Calculated properties

formula  symmetry  method  result
Nb2Ru3Sn2  R3m, No. 160  DFT-r2SCAN  elastic constant C11 333 GPa; elastic constant C12 150 GPa; elastic constant C13 136 GPa; elastic constant C33 328 GPa; elastic constant C44 87.2 GPa; elastic constant C14 1.4 GPa
Ag3VSeS3  R3m  r2SCAN+rVV10 and r2SCAN  elastic constant C11 39.9 GPa; elastic constant C12 20.0 GPa; elastic constant C13 22.4 GPa; elastic constant C33 28.0 GPa; elastic constant C44 13.8 GPa; elastic constant C14 6.4 GPa
La2Ti2O7 (lanthanum dititanate)  P21, No. 4  DFT-r2SCAN  elastic constant C11 312 GPa; elastic constant C12 144 GPa; elastic constant C13 113 GPa; elastic constant C22 236 GPa; elastic constant C23 71.7 GPa; elastic constant C33 186 GPa
Ag2MgGeS4  I-4, No. 82  DFT-r2SCAN  elastic constant C16 0.1 GPa
EuAl3(BO3)4 (europium aluminum borate)  C2, No. 5  r2SCAN and HSE06  elastic constant C46 -11.9 GPa
Hf2Ni2AlSb  I-42d, No. 122  DFT-r2SCAN  elastic constant C11 268 GPa; elastic constant C12 77.8 GPa; elastic constant C13 75.6 GPa; elastic constant C33 262 GPa; elastic constant C44 83.0 GPa; elastic constant C66 83.1 GPa
hemimorphite (Zn4Si2O7(OH)2·H2O)  -  DFT-r2SCAN  elastic constant C11 116 GPa; elastic constant C12 87.0 GPa; elastic constant C13 56.6 GPa; elastic constant C22 150 GPa; elastic constant C23 57.7 GPa; elastic constant C33 119 GPa
RuSbAs  Pmn21, No. 31  DFT-r2SCAN  elastic constant C44 132 GPa; elastic constant C55 119 GPa; elastic constant C66 63.3 GPa
SrPbSiO4  P212121  DFT-r2SCAN  elastic constant C11 126 GPa; elastic constant C12 35.7 GPa; elastic constant C13 53.6 GPa; elastic constant C22 120 GPa; elastic constant C23 40.0 GPa; elastic constant C33 150 GPa
CuGa5S8  C2, No. 5  DFT-r2SCAN  elastic constant C11 103 GPa; elastic constant C12 39.8 GPa; elastic constant C13 11.3 GPa; elastic constant C22 81.8 GPa; elastic constant C23 39.5 GPa; elastic constant C33 103 GPa
Ba2CdAs2  Cmc21, No. 36  r2SCAN+rVV10 and r2SCAN  elastic constant C11 83.7 GPa; elastic constant C12 26.0 GPa; elastic constant C13 27.3 GPa; elastic constant C22 62.7 GPa; elastic constant C23 29.0 GPa; elastic constant C33 54.9 GPa
Mn2TiSnO6  R3  r2SCAN+U and HSE06  elastic constant C11 327 GPa; elastic constant C12 151 GPa; elastic constant C13 123 GPa; elastic constant C33 254 GPa; elastic constant C44 85.6 GPa; elastic constant C14 1.4 GPa
Er3GaS6  Cmc21  DFT-r2SCAN  elastic constant C11 151 GPa; elastic constant C12 38.5 GPa; elastic constant C13 45.1 GPa; elastic constant C22 123 GPa; elastic constant C23 36.1 GPa; elastic constant C33 150 GPa
Ga-1212 (Sr2YCu2GaO7)  -  r2SCAN and HSE06  elastic constant C11 186 GPa; elastic constant C12 75.0 GPa; elastic constant C13 69.3 GPa; elastic constant C22 239 GPa; elastic constant C23 87.3 GPa; elastic constant C33 265 GPa
CaBi2PdO6  R3, No. 146  DFT-r2SCAN  elastic constant C11 157 GPa; elastic constant C12 122 GPa; elastic constant C13 62.7 GPa; elastic constant C33 114 GPa; elastic constant C44 42.0 GPa; elastic constant C14 -9.0 GPa
Al3CrS6  R3, No. 146  r2SCAN and HSE06  elastic constant C11 173 GPa; elastic constant C12 47.8 GPa; elastic constant C13 35.1 GPa; elastic constant C33 138 GPa; elastic constant C44 40.2 GPa; elastic constant C14 0.3 GPa
CdZnO2  Pmn21  DFT-r2SCAN  elastic constant C11 166 GPa; elastic constant C12 85.2 GPa; elastic constant C13 106 GPa; elastic constant C22 194 GPa; elastic constant C23 127 GPa; elastic constant C33 130 GPa
Cu2C5NH4SBr  Pc  DFT-r2SCAN  elastic constant C11 46.2 GPa; elastic constant C12 14.6 GPa; elastic constant C13 18.0 GPa; elastic constant C22 91.9 GPa; elastic constant C23 19.0 GPa; elastic constant C33 27.9 GPa
Na2Zn2Si2O7  Ama2  DFT-r2SCAN  elastic constant C11 175 GPa; elastic constant C12 33.6 GPa; elastic constant C13 37.1 GPa; elastic constant C22 97.6 GPa; elastic constant C23 42.6 GPa; elastic constant C33 155 GPa
Mn2ZrF8  I-4, No. 82  r2SCAN+U and HSE06  elastic constant C16 -0.2 GPa
Na2MgSiO4  Pc  DFT-r2SCAN  elastic constant C44 51.0 GPa; elastic constant C55 52.9 GPa; elastic constant C66 28.5 GPa; elastic constant C15 -0.1 GPa; elastic constant C25 -2.0 GPa; elastic constant C35 1.0 GPa
ZnSiAsP  I212121, No. 24  DFT-r2SCAN  elastic constant C11 135 GPa; elastic constant C12 57.1 GPa; elastic constant C13 61.9 GPa; elastic constant C22 135 GPa; elastic constant C23 61.9 GPa; elastic constant C33 133 GPa
NiAsF  P21, No. 4  r2SCAN and PBEsol+U  elastic constant C44 62.5 GPa; elastic constant C55 34.3 GPa; elastic constant C66 52.7 GPa; elastic constant C15 -0.3 GPa; elastic constant C25 -3.8 GPa; elastic constant C35 -1.6 GPa
BeZnSn2As4  I-4, No. 82  DFT-r2SCAN  elastic constant C11 102 GPa; elastic constant C12 47.3 GPa; elastic constant C13 46.0 GPa; elastic constant C33 105 GPa; elastic constant C44 51.5 GPa; elastic constant C66 52.6 GPa
Sr2ZnSbAs  Cmc21, No. 36  r2SCAN+rVV10 and r2SCAN  elastic constant C44 17.0 GPa; elastic constant C55 35.8 GPa; elastic constant C66 35.1 GPa
Sc3AsO7  C2221, No. 20  DFT-r2SCAN  elastic constant C11 253 GPa; elastic constant C12 93.2 GPa; elastic constant C13 147 GPa; elastic constant C22 383 GPa; elastic constant C23 121 GPa; elastic constant C33 375 GPa
ScTaCo2Sb2  Pmn21, No. 31  DFT-r2SCAN  elastic constant C44 79.6 GPa; elastic constant C55 78.8 GPa; elastic constant C66 103 GPa
BaAg2GeSe4  I222, No. 23  r2SCAN+rVV10 and r2SCAN  elastic constant C44 13.9 GPa; elastic constant C55 16.0 GPa; elastic constant C66 23.2 GPa
Ca3(BH4)3(BO3) (calcium borohydride borate)  Cmc21, No. 36  DFT-r2SCAN  elastic constant C11 84.3 GPa; elastic constant C12 34.0 GPa; elastic constant C13 33.5 GPa; elastic constant C22 81.9 GPa; elastic constant C23 28.3 GPa; elastic constant C33 91.8 GPa
Sr2YCu2MnO7  Ima2, No. 46  r2SCAN+U and PBEsol+U  elastic constant C44 69.5 GPa; elastic constant C55 51.4 GPa; elastic constant C66 51.1 GPa
YAl7N8  Cm, No. 8  DFT-r2SCAN  elastic constant C46 10.8 GPa
BaAg2ZrS4  I222, No. 23  r2SCAN+rVV10 and r2SCAN  elastic constant C11 82.6 GPa; elastic constant C12 37.5 GPa; elastic constant C13 31.0 GPa; elastic constant C22 57.7 GPa; elastic constant C23 25.5 GPa; elastic constant C33 61.9 GPa